DFT results

- rutile germanium(IV) oxide, P_O: r2SCAN meta-GGA Bader charge on P for defect charge state q = +5 2.35 e, Bader charge on P for defect charge state q = +3 1.35 e, Bader charge on P for defect charge state q = 0 -0.38 e, Bader charge on P for defect charge state q = -1 -0.58 e
- GaAl7N8 (Cm), P on Ga's site, an ordered alloy: r2SCAN meta-GGA Bader charge on P for defect charge state q = +2 3.50 e, Bader charge on P for defect charge state q = 0 1.94 e
- YAl3N4 (Cm), P on N's site, an ordered alloy, on the 2a site with 4 Al neighbours at a mean 2.02 Å: r2SCAN meta-GGA (remark: this charge state isn't settled) Bader charge on P for defect charge state q = +3 -0.40 e, Bader charge on P for defect charge state q = +2 -0.91 e
- cubic strontium titanium trioxide (Pm3̄m, #221), P_Ti: r2SCAN meta-GGA Bader charge on P for defect charge state q = +1 3.63 e
- (0001) face of 4H-SiC terminated by hydrogen, neutral P atom on C's site, simulation box cross-sectional area: 0.98 nm2: r²SCAN+rVV10 (remark: a state is metallic, and so sensitive to the k-mesh; charges from the smooth valence density) Bader charge of the P atom (in the second atomic layer) -1.96 e, Bader charge of the P atom (in the fourth atomic layer) -2.04 e, Bader charge of the P atom (in the sixth atomic layer) -2.07 e
- α-tin(II) oxide (P4/nmm, #129), P_O: r²SCAN+rVV10 Bader charge on P for defect charge state q = -1 -1.01 e
- 2H-molybdenum(IV) selenide (P6₃/mmc, #194), P_Mo: r²SCAN+rVV10 Bader charge on P for defect charge state q = 0 0.20 e, Bader charge on P for defect charge state q = -1 0.21 e
- GaN(101̄0) surface without adsorbates, neutral P atom on N's site, slab model with a 1.32 nm² lateral cell: r²SCAN+rVV10 Bader charge of the P atom (in the top atomic layer) -0.88 e, Bader charge of the P atom (in the second atomic layer) -0.99 e, Bader charge of the P atom (in the third atomic layer) -1.14 e, Bader charge of the P atom (in the fourth atomic layer) -1.10 e, Bader charge of the P atom (in the sixth atomic layer) -1.11 e
- cristobalite-like germanium(IV) selenide (I4̄2d, #122), Pᵢ: r²SCAN+rVV10 (remark: this charge state isn't settled) Bader charge on P for defect charge state q = -2 -0.23 e
- hafnium(IV) silicate (I4₁/amd, #141), P_Si: r2SCAN meta-GGA Bader charge on P for defect charge state q = +1 3.90 e, Bader charge on P for defect charge state q = -1 2.37 e
- CuAu-ordered GaAlAs₂, P_As, alloy with an ordered atomic arrangement: r2SCAN meta-GGA Bader charge on P for defect charge state q = 0 -1.57 e
- ferroelectric lithium metatantalate, P_Li: r2SCAN meta-GGA Bader charge on P for defect charge state q = +4 3.72 e, Bader charge on P for defect charge state q = +2 2.53 e